With PET-OMat-S (machine-learned potential), we obtain for Ti₃Mo₂Cu in P4/mmm, #123 a wavenumber of the lowest-lying optical phonon at the Brillouin zone centre (negative if imaginary) of 49.66 cm^-1.
Calculations on BePb₃S₄ in I4̄2m, #121 with PET-OMat-S (machine-learned potential) yield a wavenumber of the lowest-lying optical phonon at the Brillouin zone centre (negative if imaginary) of -25.08 cm^-1.
With rev-vdW-DF2, we obtain for SnBrCl in Cmmm a wavenumber of the lowest-lying optical phonon at the Brillouin zone centre (negative if imaginary) of -26.45 cm^-1.
Calculations on Fe₈Li₃ZnGe₄ in I4/mmm, #139 with MACE-MPA-0 (machine-learned potential) yield a wavenumber of the lowest-lying optical phonon at the Brillouin zone centre (negative if imaginary) of -72.28 cm^-1.
Calculations on L12 YPd3 in Pm-3m with PET-OMAD-S (machine-learned potential) yield a wavenumber of the lowest-lying optical phonon at the Brillouin zone centre (negative if imaginary) of 126.5 cm^-1.
With PBEsol, we obtain for FeRh2Al3 in P4/mmm a wavenumber of the lowest-lying optical phonon at the Brillouin zone centre (negative if imaginary) of 126.8 cm^-1.
Calculations on In₃Ga₂N₅ in I4̄m2, #119 with PBEsol yield a wavenumber of the lowest-lying optical phonon at the Brillouin zone centre (negative if imaginary) of 81.97 cm^-1.
Calculations on LaCu₃Al₂ in P6/mmm, #191 with PET-MAD-S 1.6 (machine-learned potential) yield a wavenumber of the lowest-lying optical phonon at the Brillouin zone centre (negative if imaginary) of 38.14 cm^-1.
Calculations on Sc5PdIn4 in P4/mmm with PET-OMAD-S (machine-learned potential) yield a wavenumber of the lowest-lying optical phonon at the Brillouin zone centre (negative if imaginary) of 46.92 cm^-1.
With MACE-MPA-0+D3(BJ) (machine-learned potential), we obtain for Ba₂BiSb₃S₈ in Cm, #8 a wavenumber of the lowest-lying optical phonon at the Brillouin zone centre (negative if imaginary) of -85.44 cm^-1.
With MACE-MPA-0+D3(BJ) (machine-learned potential), we obtain for YGaS₃ in Pnma, #62 a wavenumber of the lowest-lying optical phonon at the Brillouin zone centre (negative if imaginary) of 23.76 cm^-1.
With MACE-MPA-0 (machine-learned potential), we obtain for In₃BP₃As in P3m1, #156 a wavenumber of the lowest-lying optical phonon at the Brillouin zone centre (negative if imaginary) of 34.18 cm^-1.
With PBEsol, we obtain for Ir₇Co in Fm3̄m, #225 a wavenumber of the lowest-lying optical phonon at the Brillouin zone centre (negative if imaginary) of 91.79 cm^-1.
Calculations on ZnSiO₃ (zinc metasilicate) in Pnma, #62 with PBEsol yield a wavenumber of the lowest-lying optical phonon at the Brillouin zone centre (negative if imaginary) of 138.1 cm^-1, a ⟨ε∞⟩ of 4.070, a threshold energy for strong absorption (10 per micrometer) of 5.467 eV, a spectral reflectance at 589 nm of 11.72 %, a real refractive index (589 nm) of 2.041 and an extinction coefficient at 589 nm of 0.000. Experiment gives ZnSiO3 (amorphous) a refractive index of 1.65 (at 589 nm).
With PET-MAD-S 1.6 (machine-learned potential), we obtain for Mg₃SnPb₂As₃Sb₃ in Cm, #8 a wavenumber of the lowest-lying optical phonon at the Brillouin zone centre (negative if imaginary) of 30.51 cm^-1.
With HSE06, we obtain for TiZnMg₂ in P4/mmm, #123 a wavenumber of the lowest-lying optical phonon at the Brillouin zone centre (negative if imaginary) of 152.9 cm^-1.
With PET-OMat-S (machine-learned potential), we obtain for Ru6In5Sn in Cmmm a wavenumber of the lowest-lying optical phonon at the Brillouin zone centre (negative if imaginary) of 64.90 cm^-1.
Calculations on Ti2Co3Zn in R-3m with SevenNet-l3i5 (machine-learned potential) yield a wavenumber of the lowest-lying optical phonon at the Brillouin zone centre (negative if imaginary) of -25.13 cm^-1.
Calculations on Ru₃CoPt₂Ni₂ in Pmmm, #47 with PET-OMat-S (machine-learned potential) yield a wavenumber of the lowest-lying optical phonon at the Brillouin zone centre (negative if imaginary) of 93.50 cm^-1.
Calculations on CoAl₄Cu₃ in P3m1, #156 with PET-OMat-S (machine-learned potential) yield a wavenumber of the lowest-lying optical phonon at the Brillouin zone centre (negative if imaginary) of 48.30 cm^-1.
Calculations on KZnBi in P4/nmm, #129 with PET-OMAD-S+D3(BJ) (machine-learned potential) yield a wavenumber of the lowest-lying optical phonon at the Brillouin zone centre (negative if imaginary) of 27.11 cm^-1.
Calculations on Sc2NiAl3 in R-3m with PBEsol yield a wavenumber of the lowest-lying optical phonon at the Brillouin zone centre (negative if imaginary) of 129.5 cm^-1.
With PBEsol, we obtain for La2PtAuGa4Al8 in I4/mmm a wavenumber of the lowest-lying optical phonon at the Brillouin zone centre (negative if imaginary) of 72.63 cm^-1.
With HSE06+D3(BJ), we obtain for C₅H₅NO₃S in P2₁/c, #14 (pressure: 6 GPa) a wavenumber of the lowest-lying optical phonon at the Brillouin zone centre (negative if imaginary) of 37.33 cm^-1.
With PET-OMat-S (machine-learned potential), we obtain for NiRh2Ge3 in P-3m1 a wavenumber of the lowest-lying optical phonon at the Brillouin zone centre (negative if imaginary) of -59.23 cm^-1.
Calculations on Sn₃GeSe₄ in P2/c, #13 with MACE-MPA-0 (machine-learned potential) yield a wavenumber of the lowest-lying optical phonon at the Brillouin zone centre (negative if imaginary) of -49.02 cm^-1.
With GFN1-xTB (tight binding), we obtain for NbPt₈ in I4/mmm, #139 a wavenumber of the lowest-lying optical phonon at the Brillouin zone centre (negative if imaginary) of 42.01 cm^-1.
Calculations on Sb₃GaN₄ in P3m1, #156 (constrained to the In₃GaN₄ lattice) with r2SCAN yield a wavenumber of the lowest-lying optical phonon at the Brillouin zone centre (negative if imaginary) of -172.2 cm^-1.
With PBEsol, we obtain for CdTaNO₂ in P4mm, #99 a wavenumber of the lowest-lying optical phonon at the Brillouin zone centre (negative if imaginary) of -135.2 cm^-1.
With SevenNet-0 (machine-learned potential), we obtain for NaAuF₄ (sodium tetrafluoroaurate) in P4/mmm, #123 a wavenumber of the lowest-lying optical phonon at the Brillouin zone centre (negative if imaginary) of -112.8 cm^-1.
Calculations on TiSiP in P4/nmm with SevenNet-l3i5 (machine-learned potential) yield a wavenumber of the lowest-lying optical phonon at the Brillouin zone centre (negative if imaginary) of 117.7 cm^-1.
Calculations on PtNi₆Au in P4/mmm, #123 with PET-OMat-S (machine-learned potential) yield a wavenumber of the lowest-lying optical phonon at the Brillouin zone centre (negative if imaginary) of 93.54 cm^-1.